cubic ordered Cd0.25Zn0.75Te (#215), missing cadmium atom, in the growth that favours it most / r2SCAN+rVV10 with HSE06 band edges / formation energy with Fermi level in mid gap 0.53 eV
cubic ordered AlSb0.125As0.875 (#216), missing arsenic atom, site 24g at 0.5 0.25 0.25, in the growth that favours it most / r2SCAN with HSE06 band edges / formation energy with Fermi level in mid gap 2.70 eV